Computed values

Formula	Symmetry	Theory	Result
Pb3SBr4	P2_1/m	r2SCAN+rVV10	minimum Pb–S interatomic distance 2.68 angstrom; minimum Pb–Br interatomic distance 2.97 angstrom
MoV2Te6	C2/m	r2SCAN+rVV10	minimum V–Te interatomic distance 2.60 angstrom; minimum Mo–Te interatomic distance 2.75 angstrom
ZrYS3	Pnma	r²SCAN	minimum Zr–S interatomic distance 2.62 angstrom; minimum Y–S interatomic distance 2.75 angstrom
ScMnBa2S5	Cmc2_1	r2SCAN+rVV10	minimum Mn–S interatomic distance 2.21 angstrom; minimum Sc–S interatomic distance 2.43 angstrom; minimum Ba–S interatomic distance 3.09 angstrom
Ba2MgZnBi4	I-4m2	r2SCAN+rVV10	minimum Mg–Bi interatomic distance 2.90 angstrom; minimum Zn–Bi interatomic distance 2.90 angstrom; closest Bi–Bi contact distance 3.27 angstrom; minimum Ba–Bi interatomic distance 3.62 angstrom
K2PaI2Br4	C2/m	r2SCAN+rVV10	minimum Pa–Br interatomic distance 2.79 angstrom; minimum Pa–I interatomic distance 3.04 angstrom; minimum K–Br interatomic distance 3.38 angstrom
CuRuY2	P4/mmm	r²SCAN	minimum Y–Ru interatomic distance 2.93 angstrom; minimum Y–Cu interatomic distance 3.02 angstrom
YMg11Au	C2/m	r²SCAN	minimum Mg–Au interatomic distance 2.83 angstrom; closest Mg–Mg contact distance 2.86 angstrom; minimum Y–Mg interatomic distance 3.52 angstrom
La2Si2I	Imma	r2SCAN+rVV10	closest Si–Si contact distance 2.40 angstrom; minimum La–Si interatomic distance 3.07 angstrom; minimum La–I interatomic distance 3.40 angstrom
NaYCu2P2	P-3m1	r²SCAN	minimum Cu–P interatomic distance 2.29 angstrom; minimum Y–P interatomic distance 2.92 angstrom; minimum Na–Cu interatomic distance 3.05 angstrom
AgSbF6	P4_2/mcm	r²SCAN	minimum Sb–F interatomic distance 1.90 angstrom; minimum Ag–F interatomic distance 2.40 angstrom
BiSn2Ca2	P4/mbm	r2SCAN+rVV10	closest Sn–Sn contact distance 2.84 angstrom; minimum Sn–Bi interatomic distance 3.20 angstrom; minimum Ca–Sn interatomic distance 3.24 angstrom